Relaxed structures from a DFT study of N on P's site next to a vacancy of P in GaP (F-43m)

They can include metastable forms, forms that only their symmetry keeps from distorting, and reference structures, such as a clean host or a free molecule. Many lattices were held, and may come from another functional. Learned potentials proposed many of the starting structures, and made any amorphous part.

A supercell with the defect (32 Ga, 1 N and 30 P atoms, charge -1), relaxed in r2SCAN:
63
Lattice="0 0 10.9039 0 10.9039 0 -10.9039 0 0" pbc="T T T"
Ga -5.452 0.017 0.007
Ga -10.902 0.05 0.037
Ga -8.219 2.718 0.035
Ga -5.506 5.452 0.007
Ga -8.251 8.091 0.078
Ga -2.555 2.919 0.154
Ga -0.16 5.293 0.214
P -4.001 1.39 1.337
N -1.445 4.146 1.342
P -4.092 6.785 1.341
P -6.832 4.044 1.414
P -6.855 9.542 1.378
P -1.34 9.52 1.366
P -9.656 1.53 1.477
P -9.528 6.584 1.543
Ga -2.628 5.324 2.533
Ga -8.229 0.066 2.736
Ga -5.408 2.678 2.708
Ga -10.882 8.123 2.721
Ga -5.479 8.142 2.73
Ga -2.707 10.899 2.725
Ga -0.249 3.228 2.765
Ga -8.205 5.053 3.131
P -1.366 1.43 4.047
P -4.042 4.082 4.042
P -1.432 6.793 4.009
P -6.792 1.369 4.083
P -6.823 6.764 4.125
P -9.552 9.538 4.088
P -4.107 9.539 4.088
Ga -0.078 5.22 5.102
Ga -8.109 3.056 5.161
Ga -10.874 0.077 5.427
Ga -2.719 8.201 5.437
Ga -2.765 2.684 5.46
Ga -5.385 5.474 5.473
Ga -8.211 8.138 5.456
Ga -5.486 10.893 5.456
P -9.465 1.514 6.673
P -9.618 6.671 6.672
P -4.116 1.339 6.841
P -6.758 4.107 6.846
P -1.365 4.062 6.769
P -4.055 6.85 6.844
P -6.854 9.527 6.819
P -1.332 9.569 6.82
Ga -8.214 0.053 8.129
Ga -10.866 2.727 8.136
Ga -2.712 0.03 8.213
Ga -5.438 2.725 8.226
Ga -8.235 5.441 8.16
Ga -2.706 5.459 8.183
Ga -10.896 8.107 8.153
Ga -5.483 8.185 8.196
P -6.872 6.808 9.545
P -4.094 9.546 9.55
P -6.843 1.365 9.559
P -1.339 1.436 9.578
P -9.603 4.089 9.599
P -4.049 4.092 9.599
P -1.338 6.757 9.603
P -9.55 9.53 9.552
Ga -2.726 8.173 10.894

A supercell with the defect (32 Ga, 1 N and 30 P atoms, charge -1), relaxed in HSE06:
63
Lattice="0 0 10.9039 0 10.9039 0 -10.9039 0 0" pbc="T T T"
Ga -5.452 0.015 0.008
Ga -10.898 0.056 0.04
Ga -8.224 2.721 0.037
Ga -5.503 5.452 0.003
Ga -8.252 8.088 0.081
Ga -2.549 2.922 0.161
Ga -0.167 5.287 0.222
P -3.999 1.39 1.335
N -1.449 4.148 1.343
P -4.092 6.786 1.338
P -6.827 4.044 1.409
P -6.857 9.543 1.379
P -1.338 9.521 1.365
P -9.662 1.544 1.487
P -9.529 6.576 1.549
Ga -2.628 5.323 2.527
Ga -8.232 0.071 2.735
Ga -5.406 2.677 2.707
Ga -10.883 8.12 2.723
Ga -5.475 8.145 2.729
Ga -2.706 10.898 2.726
Ga -0.261 3.245 2.786
Ga -8.18 5.055 3.128
P -1.367 1.43 4.047
P -4.04 4.082 4.04
P -1.44 6.796 4.005
P -6.792 1.371 4.084
P -6.816 6.769 4.125
P -9.552 9.539 4.087
P -4.106 9.541 4.088
Ga -0.093 5.198 5.078
Ga -8.103 3.063 5.159
Ga -10.875 0.078 5.429
Ga -2.72 8.202 5.439
Ga -2.766 2.68 5.461
Ga -5.382 5.473 5.473
Ga -8.212 8.134 5.454
Ga -5.485 10.892 5.458
P -9.462 1.518 6.67
P -9.624 6.659 6.658
P -4.118 1.338 6.843
P -6.756 4.109 6.848
P -1.367 4.061 6.767
P -4.054 6.85 6.845
P -6.855 9.524 6.818
P -1.33 9.569 6.82
Ga -8.212 0.053 8.128
Ga -10.867 2.728 8.135
Ga -10.893 8.1 8.149
Ga -2.71 0.029 8.215
Ga -5.438 2.723 8.231
Ga -8.239 5.443 8.157
Ga -2.704 5.456 8.184
Ga -5.481 8.184 8.196
P -6.874 6.809 9.543
P -4.094 9.545 9.55
P -6.846 1.366 9.562
P -1.339 1.439 9.579
P -9.608 4.092 9.599
P -4.045 4.091 9.601
P -1.336 6.755 9.604
P -9.55 9.529 9.55
Ga -2.723 8.173 10.895

A supercell with the defect (32 Ga, 1 N and 30 P atoms, charge -1), relaxed in PBEsol:
63
Lattice="0 0 10.9039 0 10.9039 0 -10.9039 0 0" pbc="T T T"
Ga -5.441 0.009 0.008
Ga -0.001 0.018 0.019
Ga -8.187 2.687 0.012
Ga -2.742 8.168 0.006
Ga -2.567 2.92 0.146
Ga -5.528 5.441 0.056
Ga -8.255 8.105 0.074
Ga -0.17 5.312 0.194
P -4.016 1.404 1.341
N -1.433 4.137 1.298
P -9.614 1.448 1.414
P -4.074 6.76 1.374
P -6.831 9.524 1.375
P -1.351 9.519 1.373
P -6.903 4.044 1.453
P -9.533 6.608 1.494
Ga -2.599 5.265 2.527
Ga -0.073 3.233 2.575
Ga -8.196 0.04 2.732
Ga -2.689 0.03 2.725
Ga -5.444 2.68 2.715
Ga -10.862 8.129 2.701
Ga -5.504 8.096 2.747
Ga -8.509 4.926 3.111
P -1.284 1.497 4.003
P -4.053 4.082 4.033
P -1.402 6.768 3.997
P -6.817 1.376 4.105
P -6.93 6.68 4.072
P -9.55 9.54 4.085
P -4.101 9.537 4.071
Ga -8.202 3.031 5.198
Ga -5.467 0.001 5.444
Ga -10.877 0.087 5.418
Ga -2.73 2.704 5.413
Ga -5.44 5.469 5.442
Ga -8.17 8.159 5.425
Ga -2.726 8.196 5.425
Ga -0.131 5.533 5.489
P -9.468 1.488 6.699
P -4.086 1.361 6.812
P -6.776 4.086 6.837
P -1.367 4.052 6.819
P -9.533 6.779 6.805
P -4.077 6.836 6.81
P -6.828 9.533 6.809
P -1.336 9.57 6.804
Ga -8.207 0.042 8.121
Ga -2.716 0.032 8.199
Ga -10.849 2.705 8.171
Ga -5.431 2.726 8.205
Ga -8.187 5.412 8.215
Ga -2.752 5.47 8.201
Ga -5.472 8.179 8.188
Ga -0.011 8.167 8.204
P -6.816 1.348 9.534
P -4.087 9.542 9.542
P -1.351 1.424 9.585
P -9.594 4.081 9.614
P -4.077 4.086 9.613
P -6.848 6.817 9.567
P -1.358 6.768 9.594
P -9.53 9.542 9.555

A supercell with the defect (32 Ga, 1 N and 30 P atoms, charge -1), relaxed in RPBE:
63
Lattice="0 0 10.9039 0 10.9039 0 -10.9039 0 0" pbc="T T T"
Ga -5.454 0.015 0.009
Ga -10.899 0.054 0.041
Ga -8.22 2.721 0.033
Ga -5.511 5.454 0.009
Ga -8.256 8.09 0.085
Ga -2.554 2.915 0.155
Ga -0.156 5.296 0.214
P -4.005 1.391 1.335
N -1.438 4.144 1.345
P -4.09 6.786 1.343
P -6.845 4.05 1.423
P -6.858 9.544 1.379
P -1.336 9.519 1.368
P -9.658 1.54 1.487
P -9.521 6.575 1.548
Ga -2.626 5.326 2.539
Ga -8.229 0.071 2.737
Ga -5.416 2.678 2.713
Ga -10.882 8.116 2.722
Ga -5.481 8.141 2.728
Ga -2.704 10.903 2.725
Ga -0.213 3.246 2.777
Ga -8.248 5.041 3.141
P -1.347 1.44 4.042
P -4.042 4.082 4.042
P -1.423 6.783 4.02
P -6.807 1.38 4.097
P -6.834 6.754 4.115
P -9.552 9.537 4.086
P -4.105 9.54 4.088
Ga -0.033 5.192 5.073
Ga -8.156 3.07 5.159
Ga -10.874 0.076 5.429
Ga -2.715 8.198 5.439
Ga -2.758 2.685 5.458
Ga -5.391 5.468 5.469
Ga -8.208 8.136 5.453
Ga -5.488 10.896 5.456
P -9.464 1.519 6.67
P -9.619 6.661 6.661
P -4.113 1.34 6.84
P -6.768 4.101 6.841
P -1.35 4.067 6.758
P -4.058 6.848 6.842
P -6.855 9.526 6.82
P -1.328 9.569 6.821
Ga -8.219 0.056 8.126
Ga -10.868 2.727 8.137
Ga -10.891 8.102 8.149
Ga -2.711 0.029 8.214
Ga -5.441 2.725 8.224
Ga -8.234 5.443 8.158
Ga -2.702 5.457 8.178
Ga -5.483 8.184 8.196
P -6.876 6.811 9.546
P -4.094 9.544 9.55
P -6.845 1.364 9.56
P -1.341 1.436 9.578
P -9.605 4.095 9.596
P -4.049 4.088 9.599
P -1.332 6.757 9.601
P -9.548 9.53 9.552
Ga -2.723 8.174 10.894
